{"compound": "Zr6CO", "space_group": "R32, No. 155", "method": "r²SCAN", "bulk modulus B [GPa]": 129}
{"compound": "Zn2TiZr (101)", "space_group": "P4/mmm, No. 123", "method": "r²SCAN", "surface energy [J/m^2]": 2.07}
{"compound": "CdSiAsP", "space_group": "I212121, No. 24", "method": "r²SCAN+rVV10, without spin-orbit coupling, averaged at 300 K, over all directions", "⟨m_h*⟩ [m_e]": 0.39}
{"compound": "CuPt2Sr2", "space_group": "Immm, No. 71", "system": "neutral vacant strontium site (VSr)", "method": "r²SCAN", "net moment change per monovacancy (ΔM_vac) [μB]": 0.00}
{"compound": "AlSrSiN3", "space_group": "P21, No. 4", "method": "HSE", "calculated lowest direct bandgap [eV]": 4.76, "calculated E_g (with SOC) [eV]": 4.60}
{"compound": "tetragonal potassium azide", "method": "r²SCAN+rVV10, without spin-orbit coupling, averaged at 300 K, over all directions", "⟨m_h*⟩ [m_e]": 1.82}
{"compound": "Al4CoSc2Ge2", "space_group": "I4/mmm, No. 139", "method": "r²SCAN", "volume per atom [Å³ per atom]": 16.8}
{"compound": "SnCdLi2Te4 (101)", "space_group": "I-4, No. 82", "method": "r²SCAN+rVV10", "remark": "may be polar", "surface energy [J/m^2]": 0.42}
{"compound": "PdGeSb (100)", "space_group": "P21/c, No. 14", "method": "r²SCAN", "remark": "on (100), S next to Sb, H to Ge and Pd", "adsorption energy ΔE_ads of H2S dissociated into neighboring fragments, calculated with r2SCAN [eV]": -0.38}
{"compound": "Zr6C3O2", "space_group": "C2/m", "system": "interstitial F", "method": "r²SCAN", "binding energy (BE) of one additional F atom [eV]": 3.68, "lattice volume expansion due to a single fluorine interstitial [Å³]": 4.4, "change in the cell's net magnetic moment due to a single fluorine interstitial [μB]": 0.00}
{"compound": "thortveitite (scandium pyrosilicate)", "space_group": "C2/m, No. 12", "system": "(110) surface plane", "method": "r²SCAN+rVV10", "remark": "about 0.6 eV more on a face of like energy", "E_vac − E_CBM (semilocal DFT) [eV]": 2.95, "semilocal IP [eV]": 7.92}
{"compound": "Pt2Ir (01-11)", "space_group": "P-3m1, No. 164", "method": "r²SCAN", "vacuum work function [eV]": 5.66}
{"compound": "AlCdAgS3", "space_group": "Cm, No. 8", "method": "r²SCAN+rVV10", "net magnetization [μ_B/atom]": 0.00}
{"compound": "Cu15Sr8TlO16", "space_group": "C2, No. 5", "system": "without spin polarization", "method": "HSE", "volume per atom [Å³ per atom]": 15.4}
{"compound": "TiAg3KTe4", "space_group": "P-43m, No. 215", "method": "HSE", "calculated energy band gap [eV]": 2.00}
{"compound": "strontium orthoborate (Sr3(BO3)2)", "space_group": "R-3c, No. 167", "method": "r²SCAN+rVV10", "calculated energy band gap [eV]": 5.18}